First-principles data

r2SCAN+rVV10 predicts that a single HCl molecule on a suspended graphene membrane with one hydrogen-passivated pore (ten atoms of two fused rings removed, 8 edge sites, one H per site) (at the transition state for passing through) has a perpendicular distance d of the centre of mass from the sheet's central plane of 0.31 Å, a COM-to-defect-center distance projected onto the sheet plane of 0.11 Å, an acute angle between the line from the molecule's Cl to its H and the sheet's normal of 62 degrees, a net charge of the molecule from Bader analysis of 0.01 e, a shortest interatomic distance between the molecule's chlorine and the sheet's hydrogen of 2.56 Å and a shortest distance from the molecule's H to the sheet's H of 2.12 Å. r2SCAN+rVV10 predicts that one NH3 molecule on free-standing nanoporous monolayer h-BN (one six-atom ring removed, 6 rim atoms each terminated by one H) (at the transition state for passing through) (remark: the gas bonds to the opening on its way, and may stay there; the molecule can also react with the sheet) has a perpendicular distance d of the centre of mass from the sheet's central plane of 0.05 Å, a COM-to-defect-center distance projected onto the sheet plane of 0.12 Å, an acute angle between the line from the molecule's N to the mean of its H and the sheet's normal of 55 degrees, a net charge of the molecule from Bader analysis of 0.02 e, a shortest interatomic distance between the molecule's nitrogen and the sheet's hydrogen of 1.80 Å and a shortest distance from the molecule's H to the sheet's H of 1.54 Å.